Calculated properties

When SrZr3CS5 in Cmc21 is calculated with DFT-r2SCAN, the theoretical band gap is 0.86 eV.
When RuSTe in Pmn21, #31 is calculated with r²SCAN+rVV10, the formation energy is -0.47 eV/atom.
When the (100) B2Ca2NiRh5 surface in P4/mbm, #127 is calculated with DFT-PBEsol, the surface energy per unit area is 1.81 J m-2.
We ran DFT-r2SCAN on Li2O3Ta in Cmcm, #63 and found that its crystallographic density D_x is 7.32 g/cc, its signed distance to the hull of all other phases (positive above) is 11 meV atom⁻¹ and its cohesive energy E_c is 5.93 eV/atom.
We ran DFT-r2SCAN on Al2MoO6 in Pbcn, #60 and found that its formation energy is -2.70 eV/atom.
We ran r²SCAN+U on C4Fe2MgO12 in P-1, #2 and found that its largest site-resolved magnetic moment is 4.02 μB, its net magnetization is 0.00 T and its energetic preference for ferromagnetism over the lowest-lying alternative ordering is -7 meV per magnetic atom.
We ran DFT (HSE06) on Li4NbO5 in P-1 (start: HSE06) and found that its bandgap of the HSE06 calculation used as input to G0W0 is 2.05 eV.
We ran DFT-r2SCAN on BaGa2MoS6 in C2/c and found that its total magnetic moment per atom is 0.00 μB/atom.
We ran DFT-r2SCAN on the (301) F2La surface in I4/mmm, #139 and found that its surface energy per unit area is 0.17 J m-2.
When CrHLiO7P2 in P-1, #2 is calculated with r²SCAN+U, the total magnetic moment per atom is 0.00 μB/atom.
When Bi14Fe12MoO42 in C2 is calculated with DFT-HSE06, the theoretical band gap is 2.64 eV.
When Sc2Ge5 in P-4m2 is calculated with DFT-r2SCAN, the atomic volume is 19.1 Å³/atom.
When the (210) NdNiSb surface in F-43m, #216 (spin-unpolarized) is calculated with DFT-r2SCAN, the surface energy per unit area is 1.24 J m-2.
When B2Fe in R-3m, #166 is calculated with DFT-r2SCAN, the shear modulus is 188 GPa and the Young's modulus E is 442 GPa.
When KMnO4 in Pnma, #62 is calculated with DFT-HSE06, the theoretical smallest direct band-gap energy E_g,dir is 3.29 eV.
When NbTe2 in P63/mmc is calculated with r²SCAN+rVV10, the crystallographic density D_x is 6.93 g/cc, the signed distance to the hull of all other phases (positive above) is -49 meV atom⁻¹, the cohesive energy E_c is 4.47 eV/atom and the DOS at the Fermi level is 0.32 per eV per atom. When NbTe2 (C2/m) is measured, the density is 7.6 g/cm³.
When Zr2TiO6 in Fddd is calculated with DFT-r2SCAN, the compression modulus is 189 GPa.
When CeIrOs in Imma, #74 is calculated with DFT-r2SCAN, the theoretical band gap is 0.00 eV.
When Nb5O15Tc in Cc, #9 is calculated with DFT-r2SCAN, the theoretical E_g^SOC is 0.82 eV.
We ran DFT-HSE06 on Mg2O3V in Fddd, #70 and found that its formation energy is -2.70 eV/atom.
When LiMnOF in P3m1 is calculated with r²SCAN+U, the theoretical smallest direct band-gap energy E_g,dir is 2.08 eV.
When FeGa4NaO8 in Pm, #6 is calculated with r²SCAN+U, the energy lowering from the most stable collinear to a spiral spin structure is 3.2 meV per magnetic atom, the spin-spiral rotation angle per unit length is 508 ° per nm, the modulation period of the spiral spin structure is 7 Å and the deviation from collinearity of the nearest mutually rotated spins in the spin spiral is 26 degrees.
When MgO in Fm-3m is calculated with r²SCAN+rVV10, the formation energy is -3.03 eV/atom. In the lab, MgO (Fm-3m) shows a formation enthalpy of -143.84 kcal/mol (fcc, 298 K).
When NbMnGe in P-62m (double counting: fixed, bands: pbesol, kelvin: 600) is calculated with PBEsol+DMFT at 600 K with a fixed double counting, paramagnetic, the DMFT bandgap E_g in the PM phase is 0.0 eV, the largest long-lived local moment of the paramagnet along a single axis from dynamical mean-field theory is 2.37 μB and the largest instantaneous local magnetic moment along one axis from DMFT is 2.89 μB.